Simulation summary

4H-SiC, carbon-on-silicon antisite paired with a vanadium-on-silicon substitution, 4H polytype, charge -1, spin 1, on the quasi-cubic site of Si and the quasi-cubic site of Si, about C1 symmetry, nucleus: Si with 4 C at 1.83 to 1.90 Å, 3.13 Å from the atom with the most spin | PBEsol on HSE06 geometries (remark: the isotropic part lacks core polarization) | isotropic part of the ²⁹Si hyperfine tensor: -28.3 MHz | anisotropic part b of the silicon-29 hyperfine interaction (where A∥ = a + 2b): -0.92 MHz